Y4PTe3 (I4/mmm)
functional: r2SCAN+rVV10
lightness (L*): 46
CIE 1976 a* coordinate: 7
CIELAB b*: -11
chroma C*: 14

Eu4NiRe2O12 (R3m)
functional: HSE
computed smallest direct gap: 0.28 eV

triclinic C₁₄H₁₄ClN (P1̄, No. 2)
functional: r2SCAN + spin-orbit coupling
VB spin splitting: 0.00 meV
valence-band spin-splitting coefficient α: 0.00 eV Å
magnitude of the conduction-band spin splitting: 0.00 meV
conduction band spin splitting parameter αc: 0.00 eV Å

V2Co (P42/mnm)
functional: r²SCAN
V 3d projected DOS at the Fermi level (states/eV per V atom): 0.92
Co 3d projected DOS at the Fermi level (states/eV per Co atom): 0.76

monoclinic LiH₂PO₂ (C2/m, No. 12)
functional: r2SCAN+rVV10
average electron effective mass: 0.96 m_e

monoclinic Au₃Al intermetallic (C2/m, No. 12)
functional: r²SCAN
Drude plasma energy ħΩ_p: 7.18 eV
rms Fermi velocity ⟨v_F²⟩^(1/2): 11.4 ×10⁵ m/s
ρ0 × λ: 11.5 ×10⁻¹⁶ Ω m²
lowest plasma frequency ωp: 6.34 eV
max. plasma freq.: 7.99 eV
product of bulk resistivity and mean free path (ρ0λ) along the optimal axis: 9.97 ×10⁻¹⁶ Ω m²

TiNbRhIr (I-4m2)
functional: r²SCAN
absorption cross section per unit volume of a small sphere in water from 400 to 700 nm: 8.8 μm²/μm³
absorption cross section per unit volume of a small sphere in water from 700 to 1350 nm: 5.5 μm²/μm³

monoclinic LaPuNI₂Br (C2/m, No. 12)
functional: HSE
computed smallest direct gap: 2.03 eV

tetragonal Zr₄IrAu intermetallic (P4/mmm, No. 123)
functional: r²SCAN
g(EF): 0.59 per eV per atom

triclinic C₁₀H₁₈BF₃NO₃PS (P1̄, No. 2)
functional: r2SCAN+rVV10
absolute value of eQV_zz/h at the sulfur nucleus: 5.46 MHz
highest zero-field quadrupole resonance frequency of the S nuclei: 2.77 MHz

tetragonal CaPdAuGe (calcium palladium gold germanide) (P4/nmm, No. 129)
functional: r²SCAN
ε2^inter(0.5 eV): 48
ε2^inter(0.75 eV): 33
ε2^inter(1 eV): 26
ε2^inter(1.25 eV): 20
ε2^inter(1.5 eV): 12
ε2^inter(2 eV): 11

AgMg2WO6 (P21/c)
functional: r²SCAN
average volume per atom: 11.3 Å3/atom